First-principles data

r²SCAN run on Sn3Sb (Pm), same cell size and shape as Bi3Sb finished: D(E) averaged from about 0.2 eV below to about 0.2 eV above EF = 0.584 states/eV per atom